## clean Ru(0001), bis(ethylcyclopentadienyl)ruthenium adsorbed on a full inhibitor layer of butylphosphonic acid (bound by BuPO3H2 → PC4H10O3* + ½ H2; 5.7 per nm²), less one molecule per cell,, 1.57 nm² cell
r²SCAN+rVV10 results
remark: the reference layer relaxed to a lower form
closest H···H contact between the adsorbed molecule and the inhibitor layer: 2.12 Å
precursor Ru height above the top non-hydrogen atom of the undisturbed layer: 2.4 Å
net molecular charge in the adsorbed state (Bader partitioning): 0.01 e